Computed values

## SrGa4O7 in C2/c, No. 15, S_{O} center (site 1 of 4), substitution level 1/14
LAK results
theoretical maximum gap around the Fermi energy: 2.258 eV
theoretical energy separation between the highest filled and lowest empty states: 2.258 eV

## TlCu3Se2 in C2/m, (110) surface, 11.1 Å film
r2SCAN+SOC results
remark: doubtful: it includes the strain energy of another functional's geometry
surface energy σ: 0.33 J/m²

## isoferroplatinum (FePt3), Sc_{Fe} center, substitution level 1/8
PET-OMat-S (machine-learned potential) results
remark: not the ground state
energy of substitution: -3.06 eV

## cubic TiAl3, Nb_{Ti} center, substitution level 1/8
r2SCAN results
cell length a: 3.959 angstrom
mean dopant–neighbour distance over the 12 closest atoms: 2.814 angstrom
per-atom volume change ΔV/V0: 0.190 %

## CdSnHg2Se4 in Pmn21, (010) surface, 15.0 Å film
r2SCAN results
surface energy σ: 0.14 J/m²

## CaMg3C6 in Pm, No. 6
r2SCAN results
conduction-band effective mass: 0.58 m0

## Ba3MgY3Se8 in R-3m, No. 166, P_{Se} center (6-fold site), substitution level 1/16
r2SCAN results
energy of substitution: 0.76 eV

## Ti3Nb3Rh4Cu4Al2 in Fmm2, No. 42
r2SCAN results
theoretical density: 8.047 g/cc
average distance from each atom to its closest neighbor: 2.535 angstrom
cell length a: 8.540 angstrom
b: 8.756 angstrom
unit cell dimension c: 12.61 angstrom
average distance from Ti to its 4 nearest neighbors: 2.619 angstrom

## In2Ga2STe3 in R3m, No. 160, Te_{In}⁰ center (next to 3 S and 3 Te), 32-atom simulation cell
PBEsol results
electronic density of states near the Fermi level (within about 0.4 eV): 0.405 states/eV per atom

## CaZr5N6 in C2/m, No. 12
PBEsol results
Debye temperature from elastic wave velocities: 717.0 K

## NaTe in Pbam, No. 55
SG4 results
cell volume per atom: 27.4 Å³/atom

## L12 FePd3 in Pm-3m, No. 221, (3 1 1) facet, 6.9 Å slab
AM05 results
work function: 4.56 eV

## Fe12PdPt3 in Im-3m, No. 229
PBEsol results
cell volume per atom: 12.4 Å³/atom

## W3Se2Te4 in P3m1, As substituting for Se (site 2 of 2), 1 in 8
r2SCAN results
remark: doubtful: it includes the strain energy of another functional's geometry
energy of substitution: 1.36 eV

## SrCaTa2N2O4 in Pm, No. 6
TASK results
conduction-band effective mass: 0.84 m0

## ScTa4Fe5 in P4/mmm, No. 123
r2SCAN results
cell volume per atom: 14.5 Å³/atom

## wurtzite MgTe, Be_{Mg} center, with 6.25% beryllium
HSE06 results
theoretical maximum gap around the Fermi energy: 3.300 eV
theoretical energy separation between the highest filled and lowest empty states: 3.300 eV
experiment: undoped MgTe (β, wurtzite, P63mc): band gap 3.49 eV (direct)

## OsBiSe in P21/c, (010) surface, 16.0 Å film
rev-vdW-DF2 results
E_vac − E_CBM: 4.46 eV

## NbMo3Se4Te4 in P3m1, No. 156, vanadium substituting for Mo (next to 6 Se), substitution level 1/9
r2SCAN+rVV10 results
energy of substitution: -0.12 eV

## Rb4PbBr6 in R-3c, neutral Rb vacancy (6-fold site), 44-atom cell
DD-RSH-CAM results
net μ_spin per cell: 1 μB
maximum local spin moment: 0.095 μB

## Ta3W2Mo3 in Immm, No. 71, (0 1 0) facet, 4.5 Å slab
HSE06 results
work function: 4.66 eV

## LaPdIn2, (001)-oriented slab, thickness of about 11 Å, with substitution of the outermost In by Zn
HISS results
electronic density of states near the Fermi level (within about 0.2 eV): 0.558 states/eV per atom

## La3Co in Pnma, No. 62, (0 0 1) facet, 9.7 Å slab
r2SCAN results
work function: 2.39 eV

## TiPtS4 in P-3m1, No. 164, Ta_{Ti} center, substitution level 1/4
LDA results
electronic density of states near the Fermi level (within about 0.4 eV): 0.298 states/eV per atom

## ZrRhPdAl in I-4m2, (100) surface, 8.3 Å film
r2SCAN results
work function: 3.91 eV

## SrPtTeO6 in P312, No. 149, (11-20) facet, 7.9 Å slab
r2SCAN results
ionization energy: 5.99 eV

## WAl5 in P6322, No. 182, Nb_{Al} center (site 3 of 3), substitution level 1/30
HSE06 results
electronic density of states near the Fermi level (within about 0.4 eV): 0.198 states/eV per atom

## HfAuAg in I4mm, No. 107, V_{Hf}⁰ center, 27-atom host supercell, chemical potentials taken from the elemental phases
rev-vdW-DF2 results
remark: doubtful: it includes the strain energy of another functional's geometry
defect formation enthalpy ΔHf: 1.15 eV

## CoAsS in P213, No. 198
PBEsol results
strong-absorption onset (α = 10 μm⁻¹): 1.347 eV
reflectivity R(λ = 589 nm): 54.26 %
RI at 589 nm: 5.092
Im(ñ) at 589 nm: 2.723
RI at 193 nm: 1.194
Im(ñ) at 193 nm: 2.040

## AuAg14Bi in Amm2, No. 38, V_{Ag}⁰ center (site 5 of 7), 32-atom host supercell, chemical potentials taken from the elemental phases
r2SCAN-L results
remark: doubtful: it includes the strain energy of another functional's geometry
defect formation enthalpy ΔHf: 0.77 eV

## LuSn2, (001)-oriented slab, thickness of about 8 Å, with substitution of the outermost Lu by Dy
PBEsol results
average distance from each atom to its closest neighbor: 3.009 angstrom
height difference Δz between the highest and lowest atoms: 6.673 angstrom
nearest-neighbour distance from a substitution site to the rest of the slab: 3.079 angstrom

## ScZr3Pd12 in P4/mmm, No. 123, Co_{Pd} center (site 4 of 5), substitution level 1/24
r2SCAN+rVV10 results
electronic density of states near the Fermi level (within about 0.4 eV): 0.149 states/eV per atom
degree of spin polarisation around EF: -45.84 %
net μ_spin per cell: 1.315 μB
maximum local spin moment: 1.610 μB